Simulation summary

Task: estimate the r2SCAN result for Hf₀.₅Zr₀.₅O₂ in the monoclinic P21/c phase with cation-site fractions of 12.5% La and 6.25% Ge and a compensating O-site vacancy fraction of 3.12% (σ = 0, single SQS configuration, Hf₁₃Zr₁₃La₄Ge₂O₆₂) (remark: not checked against measurements).
Answer: smallest pseudocubic lattice constant 5.186 Å, intermediate-length cell edge in the pseudocubic setting 5.214 Å and pseudocubic long-axis length 5.346 Å

Task: estimate the r2SCAN result for a freestanding [111]-oriented nanowire, 0.8 nm in diameter, of rhodium (space group Fm3̄m) (24 atoms/cell, 300 K, I ∥ wire axis, site-projected within atomic spheres) (remark: magnetic here, unlike the bulk, perhaps spuriously; very sensitive to the Fermi level).
Answer: relative contribution of under-coordinated atoms to the ballistic conductance 90.0 %

Q: What does r2SCAN give for polar o-HfO₂ with 6.25% of the cations replaced by Ni and 3.12% of the O sites left vacant as compensation (at zero stress, single quasirandom Hf₃₀Ni₂O₆₂ supercell without domain walls, tensor axes: 1 long axis, 3 along P (P = 0 in fluorite)) (remark: not checked against measurements)?
A: The elastic stiffness constant C44 is 82 GPa, the elastic stiffness constant C55 is 79 GPa and the elastic stiffness constant C66 is 109 GPa.

Q: What does ωB97M-V/SMD//B3LYP-D4 give for TS1 (Si(OH)₃-OSiH₃ + HF, Si–O cleavage, SiO₂ cluster model, aq.) (4 further explicit waters, etchant at 1 mol/L, associative path; at this point: Si-F forms)?
A: The Si–O(leaving group) Wiberg bond index is 0.67, the charge of the central Si in Knizia's intrinsic atomic orbital scheme is 1.92 e, the IAO partial charge of the leaving oxygen atom is -1.02 e and the Wiberg bond order of the Si–F bond being formed is 0.19.